Computed values

MgTiPtPd (F-43m) by WC -> density of states within about 0.2 eV of the Fermi energy 0.797 states/eV per atom, avg. Fermi velocity v_F 3.630 10⁵ m/s
Y2AuCu (Amm2) by OFR2 -> density of states within about 0.2 eV of the Fermi energy 0.809 states/eV per atom, avg. Fermi velocity v_F 3.252 10⁵ m/s
Na2HfF6 (P-31m) by PBEsol -> static relative permittivity 6.1
PdAuIn4 (P4/mmm) by HSE06 (remark: without LO-TO splitting) -> highest Γ-point phonon frequency 160 cm^-1
Zr2MoPt (Fm-3m) by PET-OMAD-S (machine-learned potential) -> incompressibility 169 GPa
Ru2FePd5 (I4/mmm) by HSEsol (remark: not the ground state) -> density of states within about 0.2 eV of the Fermi energy 0.453 states/eV per atom, spin polarisation near the Fermi level -46.06 %, highest spin moment of any atom 3.797 Bohr magnetons
CdHg3Bi4As4 (P3m1) by MACE-MPA-0 (machine-learned potential) (remark: doubtful: it relaxed to a cell whose proportions differ from the given one's by over 8%) -> atomic volume 30.5 A^3/atom
LaAuO2 (R-3m), +1% isotropic strain within the (0001) plane by N12 (remark: without LO-TO splitting) -> highest Γ-point phonon frequency 622 cm^-1
InGdPtGe2 (I-4m2) by PBEsol -> formation energy -0.53 eV/atom
BaSi2 (P6/mmm), +1% uniaxial deformation along [11-20] by MACE-MPA-0 (machine-learned potential) -> lowest optical phonon frequency at Γ (imaginary shown as negative) -93.72 cm^-1
AgAuTlBiCl6 (R3) by r2SCAN (remark: doubtful: the cell and its end members may not have kept one structure) -> formation energy referenced to the R3 phases of Ag2TlBiCl6 and Au2TlBiCl6 6.759 meV atom⁻¹
Hf2Zr3Rh (R-3m), in the Hf2Ti3Rh lattice by LAK -> density of states within about 0.2 eV of the Fermi energy 0.923 states/eV per atom
WNbRuNi (Pmmm) by PBEsol -> Hill-averaged Poisson ratio 0.332, aggregate compressional wave velocity V_P 5.608 km s⁻¹, polycrystalline transverse sound velocity 2.815 km s⁻¹, Θ_D (elastic) 388.9 K
chalcopyrite CdGeAs2 (I-42d), uniaxial ε_[110] = +3%, ε_⊥ = 0 by SCAN -> E(ε) − E(0) 6.882 meV atom⁻¹, tension-positive uniaxial stress 3.000 GPa
In2S2Te (R3m) by RPA@r2SCAN -> formation energy -0.57 eV/atom
SrIr2Si2 (I4/mmm) by r2SCAN -> a 4.128 angstrom, c-axis length 10.48 angstrom, theoretical density 9.821 g/cc, mean NN distance 2.564 angstrom
TiRu3O8 (Immm) by r2SCAN -> density of states within about 0.4 eV of the Fermi energy 0.594 states/eV per atom
Zn4NiAu (P4/mmm) by PBEsol -> theoretical density 10.60 g/cc, mean NN distance 2.570 angstrom, a 3.063 angstrom, c-axis length 8.630 angstrom, average Zn-site bond length (12 nearest neighbors) 2.717 angstrom
SrInB2O6 (R-3) by MACE-MPA-0 (machine-learned potential) -> modulus of rigidity (Hill average) 28.52 GPa, isotropic Young's modulus in the Voigt–Reuss–Hill (VRH) scheme 77.24 GPa, elastic stiffness c11 159.6 GPa, elastic stiffness c12 77.98 GPa, elastic stiffness c13 63.73 GPa, elastic stiffness c33 97.57 GPa
CuWS4 (P2/c) by r2SCAN (remark: without LO-TO splitting) -> highest Γ-point phonon frequency 444 cm^-1
RhPdAg4 (Pmmm) by HSE06 -> atomic volume 16.5 A^3/atom
FeNi3Al4 (P4/mmm), -1.2% isotropic strain within the (100) plane by LDA -> density of states within about 0.2 eV of the Fermi energy 0.611 states/eV per atom
ZrIr2In (P4/mmm) by PBEsol (remark: without LO-TO splitting) -> highest Γ-point phonon frequency 211 cm^-1
ZrTaW2Ge2 (P4mm) by optB86b-vdW -> density of states within about 0.2 eV of the Fermi energy 0.683 states/eV per atom
NbCo2Zn (Fm-3m), +2.4% biaxial strain parallel to (001), zero out-of-plane strain by r2SCAN -> mean NN distance 2.589 angstrom, shortest Zn–neighbor distance in the first coordination shell 2.589 angstrom, d_max from Zn to its first coordination shell 2.589 angstrom
NiAl4Si (P4/mmm) by PET-OMat-S (machine-learned potential) -> modulus of rigidity (Hill average) 39.27 GPa, isotropic Young's modulus in the Voigt–Reuss–Hill (VRH) scheme 103.1 GPa, elastic stiffness c11 146.2 GPa, elastic stiffness c12 69.79 GPa, elastic stiffness c13 66.02 GPa, elastic stiffness c33 131.6 GPa
Ca4PBiBr2 (P2/m) by HSE06 -> average distance from Br to its 6 nearest neighbors 3.294 angstrom
Ra3Sr2CaSe3Te3 (Cm) by AM05 (remark: doubtful) -> electron effective mass 0.39 mₑ
ScSb2Se2S2Br (C2/m), uniaxial ε_[010] = +2%, ε_⊥ = 0 by HSE06+D3(BJ) (remark: without LO-TO splitting) -> highest Γ-point phonon frequency 302 cm^-1
CsAu3Se2 (P-3m1) by HSE06 -> formation energy -0.56 eV/atom
MgLi2SiTe4 (I-42m) by HSE06 -> lowest optical phonon frequency at Γ (imaginary shown as negative) 51.14 cm^-1
Ba2CaRuS6 (I4/m) by PBEsol -> elastic stiffness c33 111.3 GPa, elastic stiffness c44 13.76 GPa, Hill-averaged Poisson ratio 0.343, aggregate compressional wave velocity V_P 4.692 km s⁻¹, polycrystalline transverse sound velocity 2.292 km s⁻¹, Θ_D (elastic) 269.4 K